At the ωB97M-V/SMD//B3LYP-D4 level, the first intermediate in the cleavage of the Ga–As bond of the GaAs cluster model Ga(OH)2(H2O)-AsH2 by H3PO4 in aqueous solution (4 further explicit waters, etchant at 1 mol/L, a path on which the metal first binds the new group; at this point: with the bond whole and a new group other than water on the metal) shows a Wiberg bond index (WBI) for the Ga-As bond to the departing group of 1, an intrinsic atomic orbital (IAO) charge on the Ga center of 1.06 e and an IAO-derived partial atomic charge on the As being displaced of -0.10 e.